We ran PBEsol on ZnPdPtZr (space group Imm2, no. 44) and found that its atomic volume is 16 Å³/atom. We ran r²SCAN on Ge₃C (space group C2/m, no. 12) and found that its atomic volume is 17 Å³/atom.